copper(II) tantalate (P1̄, No. 2)
functional: LDA+U
remark: not the ground state
largest spin moment on one atom: 0.671 μB

CdAl₂S₃Se (P1, No. 1), neutral Cd-on-Al antisite (Cd_Al) (site 1 of 2), 35-site supercell, all Δμ = 0 relative to the elemental phases
functional: r2SCAN+rVV10
formation energy: 3.00 eV

Mo₂AlC (R3m, No. 160), Mn atom occupying a Mo lattice site (Mn_Mo) (site 2 of 2), site fraction 1/14
functional: r2SCAN+rVV10
density of states within about 0.4 eV of the Fermi level: 0.524 states/eV per atom
spin polarisation near the Fermi level: -1.50 %
net spin moment of the cell: 3.554 μB
largest spin moment on one atom: 3.054 μB

chalcopyrite zinc tin arsenide, Pb atom occupying a Zn lattice site (Pb_Zn), site fraction 1/8
functional: hybrid DFT (HSE06)
remark: doubtful: it includes the strain energy of another functional's geometry
substitution energy: 2.32 eV

(101̄0)-oriented Y₃FeAl₃Sn₂ surface (P6̄2m, No. 189), 12.4 Å slab
functional: HSEsol
density of states within about 0.2 eV of the Fermi level: 0.258 states/eV per atom

Sr3Ag3Zn7Ga (P1), close pair
functional: r2SCAN+SOC
density of states within about 0.4 eV of the Fermi level: 0.410 states/eV per atom

Hf₂SnSe₆ (C2/m, No. 12), neutral native Se interstitial (Seᵢ), supercell of 27 atoms
functional: HSE06+D3(BJ)
computed widest gap near the Fermi level: 0.335 eV
computed gap between filled and empty levels: 0.000 eV

MoPd₆Al (P4/mmm, No. 123), Sn atom occupying an Al lattice site (Sn_Al), site fraction 1/4
functional: HSE12s
remark: doubtful
net spin moment of the cell: 7.41 μB

Zn₄Se₃Te (I4̄2m, No. 121), neutral native Te interstitial (Teᵢ), supercell of 32 atoms
functional: DFT (r2SCAN)
largest shift of a host atom: 1.365 Å

MoRuIr6Co4 (P-1)
functional: DFT (LDA)
remark: doubtful: it includes the strain energy of another functional's geometry
energy of mixing from RuIr3Co2 and MoIr3Co2 in the C2/m structure: -18.48 meV/atom

Ge₇Si₄C₃ (R3m, No. 160), neutral Ge vacancy defect (Vac_Ge) (site 2 of 7), 42-site supercell, all Δμ = 0 relative to the elemental phases
functional: AM05
remark: doubtful: it includes the strain energy of another functional's geometry
formation energy: 0.87 eV

LiFeN (Pmn2₁, No. 31)
functional: DFT (LDA)
computed band gap: 0.00 eV

(010)-oriented Sc₆BiSe₃ surface (P2₁/m, No. 11), 3.8 Å slab
functional: DFT (r2SCAN)
surface energy: 0.93 J/m²

MnNi₂Al₃ (P4/mmm, No. 123), Hg atom occupying an Al lattice site (Hg_Al) (13-fold site), site fraction 1/12
functional: DFT (r2SCAN)
lattice constant a: 2.838 Å
lattice constant c: 9.530 Å
mean distance from the doped site to its 13 nearest neighbours: 2.764 Å
change in volume per atom: 3.005 %

NiPtCu₁₂ (P1̄, No. 2)
functional: EAM (force field)
shear modulus (Hill average): 55.99 GPa
Young's modulus (Hill average): 146.0 GPa
highest zone-centre vibration of the computed cell: 284.8 cm⁻¹
energy of mixing from NiCu6 and PtCu6 in the C2/m structure: 2.074 meV/atom
Poisson's ratio (Hill average): 0.304
longitudinal speed of sound in a polycrystal: 4.387 km/s

CuGaBr₄ (I4̄, No. 82)
functional: r2SCAN+rVV10
computed widest gap near the Fermi level: 2.132 eV
computed gap between filled and empty levels: 2.132 eV

Mn₂FeWO₆ (R3, No. 146), neutral interstitial Cu atom (Cuᵢ), supercell of 40 atoms
functional: HISS
net spin moment of the cell: 15 μB
largest spin moment on one atom: 4.333 μB

CuMn2Ge2 (P2/c)
functional: DFT (PBEsol)
density of states within about 0.4 eV of the Fermi level: 0.597 states/eV per atom
spin polarisation near the Fermi level: -9.35 %
largest spin moment on one atom: 1.793 μB

Ru₃Co₂Al₅ (P2/m, No. 10)
functional: DFT (r2SCAN)
volume: 12.5 Å³ per atom

W₂SeTe₃ (Pmc2₁, No. 26), free-standing 2D crystal, 1-layer-thick film
functional: hybrid DFT (HSE06)
computed smallest direct gap: 1.596 eV

Ga₃AlTeSe₃ (P3m1, No. 156)
functional: r2SCAN+D4
computed widest gap near the Fermi level: 0.949 eV
computed gap between filled and empty levels: 0.949 eV

beta-MgMoO4 (C2/m), Pb substituting for Mo (site 1 of 2), 1 in 4
functional: DFT (PBEsol)
net spin moment of the cell: 2 μB
largest spin moment on one atom: 0.638 μB

double perovskite Ca₂AlNbO₆
functional: DFT (PBEsol)
elastic Debye temperature: 723.7 K

In4Ga2PAs5 (C2), Ti substituting for In (next to 3 As and 1 P), 1 in 12
functional: DFT (LDA)
remark: doubtful: it includes the strain energy of another functional's geometry
substitution energy: 0.26 eV

zincblende cadmium sulphide, Sr atom occupying a Cd lattice site (Sr_Cd), site fraction 1/16
functional: PET-OMat-S (machine-learned potential)
substitution energy: -2.26 eV

PdZrSb2 (P4/nmm)
functional: HSE12s+SOC
computed band gap: 0.00 eV

MnIrCoAl (F4̄3m, No. 216)
functional: PBEsol+SOC
magnetic moment: 1.00 μB per atom

V₃Ga₂N (P4₁32, No. 213), O atom occupying a N lattice site (O_N), site fraction 1/4
functional: DFT (PBEsol)
substitution energy: -0.90 eV

SnGe₁₃ (Imm2, No. 44)
functional: DFT (r2SCAN)
density of states within about 0.4 eV of the Fermi level: 0.026 states/eV per atom

MgSnAt₄, free-standing 2D crystal
functional: r2SCAN+rVV10
ionization energy: 5.46 eV

(112̄0)-oriented NaTbS₂ surface (R3̄m, No. 166), 4.0 Å slab
functional: DFT (PBEsol)
surface energy: 0.75 J/m²

D022 TaAl3 (I4/mmm), Ti substituting for Al (site 1 of 2), 6.67% Ti
functional: PBEsol+SOC
density of states within about 0.4 eV of the Fermi level: 0.289 states/eV per atom